First-principles data

Rb2HgBe15NiHf16Te16 in P1 by r²SCAN+rVV10 => theoretical density 7.60 g/cm³, cohesive energy of the solid 4.83 eV/atom, DOS at the Fermi level 0.24 per eV per atom
Y3Ge8 in Immm by r2SCAN => theoretical density 6.16 g/cm³, formation energy ΔEcp relative to the most competing phases 71 meV atom⁻¹, cohesive energy of the solid 4.44 eV/atom, DOS at the Fermi level 0.29 per eV per atom